Simulation summary

When CoPtGeSi in Pmc21 is calculated with DFT (r2SCAN), the density of states within about 0.2 eV of the Fermi level is 0.201 states/eV per atom.
When face-centered cubic copper(110) (9.0 Å slab) is calculated with DFT-PBE, the density of states within about 0.2 eV of the Fermi level is 0.351 states/eV per atom.
We ran DFT-PBEsol on the (110) surface of HfTiN2 in P4/mmm (6.6 Å film) and found that its density of states within about 0.2 eV of the Fermi level is 0.411 states/eV per atom.
We ran DFT-PBEsol on TaNbCN(010) in Pmm2 (11.0 Å slab) and found that its density of states within about 0.2 eV of the Fermi level is 0.378 states/eV per atom.
We ran DFT-PBE on B2 TiRu(110) (8.7 Å slab) and found that its density of states within about 0.2 eV of the Fermi level is 0.738 states/eV per atom.
When ZrNiGe2 in Pmn21 is calculated with DFT-PBEsol, the density of states within about 0.2 eV of the Fermi level is 0.392 states/eV per atom.
When PtPdSi(100) in C2/m (9.8 Å slab) is calculated with optB88-vdW, the density of states within about 0.2 eV of the Fermi level is 0.334 states/eV per atom.
We ran DFT-PBEsol on a 2D slab of Fe2SSe in P4mm (4 monolayers) (remark: doubtful) and found that its density of states within about 0.2 eV of the Fermi level is 0.629 states/eV per atom.
We ran DFT (r2SCAN) on W5Mo2 in Fmmm and found that its density of states within about 0.2 eV of the Fermi level is 0.441 states/eV per atom.
When the (100) surface of HfTiGe2Si2 in C2 (8.7 Å film) is calculated with DFT-PBEsol, the density of states within about 0.2 eV of the Fermi level is 0.483 states/eV per atom.
We ran DFT-PBE on Co3Fe2Ni in Pmm2 and found that its density of states within about 0.2 eV of the Fermi level is 0.990 states/eV per atom, its spin polarisation near the Fermi level is -68.24 % and its largest spin moment on one atom is 2.611 μB.
When CoAgAl2(110) in P4/mmm (4.0 Å slab) is calculated with DFT-PBEsol, the density of states within about 0.2 eV of the Fermi level is 0.681 states/eV per atom and the largest spin moment on one atom is 0.513 μB.